Calculated properties

TaNbW2 (Fm-3m)
functional: rMS-RPBEl
volume per atom: 16.7 A^3/atom

AuGeTe4 (C2/m), +2.4% biaxial strain in the (010) plane
functional: MACE-MPA-0 (machine-learned potential)
volume per atom: 29.2 A^3/atom